Computed values

Compound	Space group	Functional	Volume [Å³ per atom]
MnCo3NiGa3	R-3m	DFT-PBE	12.0